amorphous In2O3, O atom (of a hydroxyl; neighbours In at 2.19 Å (which has 5 O), In at 2.31 Å (6 O), In at 2.47 Å (5 O); H at 0.974 Å; 0.97 Å from the defect) at interstitial H (charge +1; as a hydroxyl; nearest metals In at 2.6 Å, In at 2.7 Å, In at 3.1 Å, In at 3.3 Å and In at 3.4 Å); r2SCAN meta-GGA (remark: such values missed their lab check; a learned potential made the glass; includes a lasting rearrangement of the glass); quadrupole coupling C_Q of ¹⁷O: -5.94 MHz; field-gradient asymmetry η: 0.60
o-ZrO2 (Pca2_1) anion-codoped with N (3.12% of the anion sites) and F (3.12% of the anion sites), stress-free, Zr32O60N2F2 cell, uniform polarization reversal with oxygen crossing the cation planes, through Pbcm; DFT-LDA (remark: the same calculation in r2SCAN+rVV10 missed its lab check; real films switch at far lower fields); intrinsic coercive field from the path's steepest slope (forward): 15.4 MV/cm; intrinsic coercive field from the path's steepest slope (backward): 14.8 MV/cm
TiSi2 (Cmcm), V on Si's site, the lowest of the inequivalent sites; optB86b-vdW on r2SCAN geometries (remark: not checked against measurements); solution energy (against bulk V and bulk Si): 0.64 eV
amorphous Ga2O3, O atom (bonded to 3 Ga; 2.50 Å from the defect) at interstitial H (charge -1; as H on metal; nearest metals Ga at 1.7 Å, Ga at 1.8 Å, Ga at 2.6 Å, Ga at 2.9 Å and Ga at 3.2 Å); r2SCAN meta-GGA (remark: not checked against measurements; a learned potential made the glass; usually not the lowest form at this charge; without the cell's charged background, about 0.2 eV higher per unit of positive charge; with the core hole its sign may differ); initial-state O 1s binding-energy shift (relative to its element's mean in the defect-free film): -0.67 eV; initial-state O 1s binding-energy shift (relative to the same atom without the defect): -0.14 eV
gaseous SeMe(tBu)⁺, doublet, cation of: (tert-butyl)(methyl)selenium; ωB97X-D3(BJ); zero-point energy: 4.345 eV
diamond (C), pair made of a Sn substitutional and a lattice vacancy, in its lowest form at each charge; r2SCAN meta-GGA; transition level above valence band (0/-1): 1.88 eV; pressure coefficient of the transition level's height above the valence band (0/-1): 3 meV/GPa; pressure coefficient of the transition level's depth below the conduction band (0/-1): 2 meV/GPa
reaction Ni(iPr-dad)2(g) + 12 H2O2(g) → Ni(s) + 12 CO2(g) + 4 HCN(g) + 26 H2(g), iPr-dad: 1,4-diisopropyl-1,4-diazabutadiene; ωB97M(2) with measured sublimation enthalpies (remark: the same calculation in ωB97M-V missed its lab check); reaction enthalpy at 298 K: -26.47 eV
In-Zn-O in the amorphous phase (In:Zn at. ratio 1:3), Zn atom (bonded to 4 O; 3.46 Å from the defect) at an O vacancy with one H 2.1 Å away (charge -1; as H on metal; the missing O was bonded to 2 In and 2 Zn; the metals nearest to the vacant site are Zn at 1.7 Å, In at 2.0 Å, Zn at 2.3 Å, In at 2.6 Å and Zn at 2.6 Å); LAK on r2SCAN geometries (remark: such values missed their lab check; a learned potential made the glass; it may ionize in a larger cell; metals trap two of the electrons, and in HSE06 such forms are almost never as stable as charge +1); quadrupole coupling C_Q of ⁶⁷Zn: 20.6 MHz
Al3Sc (Pm-3m), free-standing (110) slab, 1.3 nm thick,, 9 atomic layers, both faces Al-terminated, with 4.2 F atoms/nm² adsorbed in an ordered layer on the top face, 300 K, current along [001], by projection on atomic spheres; r2SCAN meta-GGA; share of the ballistic conductance (layer 6 from the top, Al/Sc): 18.7 %; share of the ballistic conductance (layer 7 from the top, Al): 4.6 %; share of the ballistic conductance (layer 8 from the top, Al/Sc): 20.8 %; share of the ballistic conductance (layer 9 from the top, Al): 7.7 %
initially bare Cu(100), then modified (added Cl: 1.0 per nm²), recoil ejection of CuCl from the surface, kick along the outward normal to the group CuCl as a whole with ligands that it shared with its neighbours, which has 8 Cu-Cu and 3 Cl-Cu bonds to the surface and whose Cu lies 1.67 Å below the highest atom, 1.01 nm² cell at 0 K, one trajectory after a recoil of 5.193 eV; r2SCAN molecular dynamics; largest displacement in the slab (as the CuCl comes clear): 0.11 Å
interstitial O near the interface of SiO2 on the polar faces of 4H-SiC (model 3), 4.6 Å into the 4H-SiC from interface 1, the Si face, (0001), of 4H-SiC against SiO2, bonded to 1 C + 1 Si at charge 0, bonded to 3 Si at charge -2, Fermi level at the VBM of 4H-SiC, against O2 molecules; HSE06 hybrid DFT (remark: one site in one model; not checked against measurements); formation energy (charge 0): 0.75 eV; formation energy (charge -1): 4.21 eV; formation energy (charge -2): 6.35 eV
amorphous InGaZnO4, O vacancy holding one H (charge 0; as H on metal; the missing O was bonded to 2 In and 1 Zn; nearest metals In at 2.0 Å, In at 2.0 Å, Zn at 2.2 Å, Ga at 2.9 Å and Ga at 3.0 Å); HSE06 hybrid DFT (remark: not checked against measurements; a learned potential made the glass; it may ionize in a larger cell); energy relative to the mean of the two neighbouring charge states (positive if this form is never stable): 0.68 eV